DFT results

With GGA-PBEsol, we obtain for BaSrSi4 (F-43m) (on the lattice of BaSrAl4) (remark: doubtful: the gap is so narrow that the bands may be crossed or inverted) a computed smallest direct gap of 0.573 eV. Calculations on HfTiO4 (hafnium titanate) (I41md) (+3.6% uniaxial deformation along [001]) with r²SCAN yield a computed smallest direct gap of 2.785 eV. With HSE, we obtain for BaSr3Te4 (Pm-3m) a computed smallest direct gap of 2.433 eV. Calculations on Cs2RbInI4 (P2/m) with WC+SOC yield a computed smallest direct gap of 2.825 eV.